DFT results

GAM run on cesium nickel bromide CsNiBr3 (space group No. 194), neutral point defect H_i, 30-atom cell, from the pure elements (remark: doubtful: it includes the strain energy of another functional's geometry) finished: formation energy = 0.92 eV
PBEsol run on Ta-Nb-Pt compound TaNbPt14 (space group No. 123), neutral point defect V_Pt (site 1 of 5), 32-atom cell, from the pure elements finished: formation energy = 0.89 eV
HSE06 run on Ba2SeH2 (space group No. 164), neutral point defect V_H, 30-atom cell, from the pure elements (remark: doubtful: it includes the strain energy of another functional's geometry) finished: formation energy = 1.10 eV
PBEsol run on Ni2B (space group Fm-3m), neutral Ni-on-B antisite, 24-atom cell, B-rich finished: formation energy = 3.73 eV
HSE06 run on CrMo3C2N2 (space group No. 156), neutral point defect V_Mo (next to 6 C), 32-atom cell, from the pure elements (remark: doubtful: it includes the strain energy of another functional's geometry) finished: formation energy = 4.51 eV
PBEsol run on titanium platinum silicide TiPtSi (space group No. 186), neutral point defect Ti_Si, 36-atom cell, from the pure elements finished: formation energy = 2.10 eV
r2SCAN run on ZrTa2WC4 (space group I-4m2), neutral W vacancy, 32-atom cell, from the pure elements finished: formation energy = 2.28 eV
PET-OMat-S (machine-learned potential) run on MgGeP2O8 (space group C2/m), neutral Mg-on-Ge antisite, 48-atom cell, from the pure elements finished: formation energy = 0.38 eV
PET-OMat-S (machine-learned potential) run on Pu-Al compound Pu3Al (space group No. 99), neutral point defect V_Pu (4-fold site), 32-atom cell, Al-rich finished: formation energy = 0.80 eV
MACE-MPA-0 (machine-learned potential) run on V3Rh5 (space group Amm2), neutral Rh vacancy (site 1 of 3), 32-atom cell, Rh-rich finished: formation energy = 2.15 eV
HSE06 run on Pd-Cu compound PdCu4 (space group No. 12), neutral point defect B_i, 30-atom cell, Pd-rich (remark: doubtful: it includes the strain energy of another functional's geometry) finished: formation energy = 1.66 eV
r2SCAN+D3(BJ)-ATM run on Cs2Y2S3Te (space group No. 156), neutral point defect V_Y (next to 6 S), 32-atom cell, from the pure elements (remark: doubtful) finished: formation energy = 10.00 eV